Sb on the Hg site in ordered Cd0.5Hg0.5Te in R3m (1 in 7) was studied in PET-OMat-S (machine-learned potential), where its substitutional energy equals 0.95 eV.
A (100) film of ordered Sn0.5Ge0.5 (about 11 Å thick, with Si for the outermost Sn) was studied in r²SCAN, where its computed band gap Eg equals 0.00 eV.